Computed values

* Co2Ni2PtBe [#123]: r²SCAN density 11.07 g/cm³, energy above competing phases 125 meV/atom, cohesive energy 4.85 eV/atom, states at Fermi level 0.54 per eV per atom
* Ni2FeCr3O8 [#160]: r2SCAN+U density 5.25 g/cm³, energy above competing phases 19 meV/atom